We ran PET-OMAD-S (machine-learned potential) on IrRh2Pt [P4/mmm, No. 123] and found that its elastic constant C44 is 176.3 GPa, its Poisson's ratio (Voigt–Reuss–Hill average) is 0.271, its polycrystalline P-wave velocity is 5.490 km/s, its isotropic aggregate VS is 3.076 km/s and its Debye characteristic temperature from elastic data is 423.0 K.

When the neutral V_Ni defect (12-fold site) in MgNi3 [P-4m2, No. 115] (24-atom supercell) is calculated with HSE06, the average DOS within approximately ±0.4 eV of the Fermi level is 0.634 states/eV per atom.

When the (101) surface of Pd4Te [P-421c] (7.9 Å film) is calculated with HSE06, the average DOS within approximately ±0.2 eV of the Fermi level is 0.511 states/eV per atom.

When the neutral C_i defect in RuPt12Pd3 [P4/mmm, No. 123] (32-atom supercell) is calculated with r2SCAN, the maximum host-atom displacement is 0.152 Å.

We ran r²SCAN+D3(BJ) on the (001) surface of Ba2Si [Pnma] (19.9 Å film) and found that its surface energy is 0.55 J/m^2.

We ran HSE06 on a M-type GdTaO4(110) slab (film thickness 4.8 Å) and found that its maximum local spin moment is 6.845 Bohr magnetons.

We ran PBEsol on Sc4MoWO12 [Amm2] and found that its V/N is 12.0 Å³/atom.

When the S_Cl defect (site 2 of 2) in LiAgPb2Cl6 [R3, No. 146] (1 in every 18 substituted) is calculated with HSE06, the cell parameter a is 7.078 Å, the unit-cell edge length c is 18.64 Å, the average distance from the dopant site to its 4 nearest neighbors is 2.804 Å and the ΔV/V (per-atom volumes) is -0.239 %.

When a MgYCuP2(11-20) slab [P3m1, No. 156] (film thickness 8.0 Å) is calculated with r2SCAN, the ionisation energy is 3.93 eV.

We ran r2SCAN on the neutral V_Au defect in BaCaAu2As2 [P-3m1, No. 164] (24-atom supercell) and found that its mean outward relaxation of the nearest neighbours around the defect is -0.060 Å and its maximum host-atom displacement is 0.103 Å.

When LaPt2ZnSi [P4/nmm, No. 129] is calculated with r²SCAN+SOC, the average DOS within approximately ±0.4 eV of the Fermi level is 0.634 states/eV per atom.

When a (100) film of MoCo2Pt (about 7 Å thick, with Rh for the outermost Co) is calculated with PBEsol, the average DOS within approximately ±0.2 eV of the Fermi level is 1.203 states/eV per atom, the spin polarisation of the electronic states near the Fermi level is -14.26 % and the maximum local spin moment is 1.016 Bohr magnetons.